Formula & Symmetry & System & Method & E_vac − E_VBM [eV] \\
\hline
(11-20) ordered In0.6Ga0.4As surface & #8 & d_slab = 8.4 Å & WC & 4.9 \\
(100) In3PAsSb surface & #44 & d_slab = 10.9 Å & GGA-PBE & 4.6 \\
LiNbO3 & C2/c & (001) surface, 19.6 Å film & GGA-PBEsol & 6.3 \\
(111) vacancy-ordered double perovskite cesium hexaiodozirconate surface & - & d_slab = 13.3 Å & TPSS & 5.7 \\
indium monochloride & - & thin film exposing the (001) face, ca. 9 Å thick, outermost indium exchanged for silver & HSE06 hybrid DFT & 6.5 \\
(0001) GaAlO3 surface & #148 & d_slab = 13.3 Å & GGA-PBE & 6.6 \\
(100) HfNF surface & #31 & d_slab = 5.0 Å & GGA-PBEsol & 5.9 \\
InGaSb2 & P3m1 & (11-20) surface, 6.7 Å film & GGA-PBEsol & 4.9 \\